Simulation summary

triclinic MnCrO₃ in P1̄; r²SCAN+U; elastic constant C45: 0.9 GPa; elastic constant C46: -6.6 GPa; elastic constant C56: 5.4 GPa
tetragonal MnCoSn₄ in I4/m; r2SCAN; elastic constant C11: 155 GPa; elastic constant C12: 25.7 GPa; elastic constant C13: 41.6 GPa; elastic constant C33: 142 GPa; elastic constant C44: 25.0 GPa; elastic constant C66: 55.1 GPa
orthorhombic Gd₃Sn₇ in Cmmm; r2SCAN; elastic constant C44: 33.2 GPa; elastic constant C55: 59.1 GPa; elastic constant C66: 35.4 GPa
cubic MgRhAgIn in F4̄3m; r2SCAN; elastic constant C11: 130 GPa; elastic constant C12: 109 GPa; elastic constant C44: 68.9 GPa
AgRhS2 in R-3m; r2SCAN; elastic constant C11: 139 GPa; elastic constant C12: 56.0 GPa; elastic constant C13: 70.9 GPa; elastic constant C33: 253 GPa; elastic constant C44: 8.6 GPa; elastic constant C14: -0.7 GPa
hexagonal MnAu₅ in P6̄2m; r2SCAN; elastic constant C11: 183 GPa; elastic constant C12: 134 GPa; elastic constant C13: 112 GPa; elastic constant C33: 192 GPa; elastic constant C44: 24.2 GPa
NiPtGa in Pnma; r2SCAN; elastic constant C44: 73.1 GPa; elastic constant C55: 26.1 GPa; elastic constant C66: 57.9 GPa
rhombohedral Zr₃ON in R3̄; r2SCAN; elastic constant C15: 5.9 GPa